Simulation summary

DFT (r2SCAN) predicts that OsZrGe in P-62m, No. 189 has an equilibrium crystal shape (ECS) elongation of 1, an equilibrium morphology flatness of 1.12, a surface energy weighted by Wulff facet area fractions of 1.895 J m⁻², an E_f of a 5 nm nanoparticle of -0.430 eV per atom and a degree of sphericity of the equilibrium crystal habit of 0.92.
DFT (r2SCAN) gives SrLaMgTaO6 in Pc a formation energy of -3.40 eV per atom.
DFT (r2SCAN) predicts that the (011) surface of CoOs in Pmma has a WF of 5.02 eV.
DFT (r2SCAN) gives Li3PS4 in Pmn21 a shear modulus μ of 15 GPa and a Young's modulus (Y) of 38 GPa. As measured, Li3PS4 (amorphous) has a Young's modulus of 17 GPa (75Li2S-25P2S5 glass, approximate, compression stress-strain curve).
DFT (r2SCAN) predicts that the (001) surface of CsSr2Nb3O10 in P4/mmm (remark: may be polar) has a specific surface energy of 1.34 J m⁻².
the study of a defect (r²SCAN+rVV10, against HSE06's band edges) gives P at the S position in anorpiment (As2S3) a defect formation energy at mid-gap under the most favorable growth conditions of 1.76 eV.
DFT (r2SCAN) predicts that a neutral Ru vacancy in MgTaRu2 in Fm-3m (Ru-rich) has an energy of formation of 2.21 eV.
DFT (r2SCAN) gives the O interstitial in Mo3W in Fm-3m, No. 225 a binding energy E_b of one inserted O atom of 0.13 eV, a relaxation volume of one O interstitial of 9.0 Å3 and an O-induced change in net cell magnetic moment (one atom added) of 0.00 μ_B.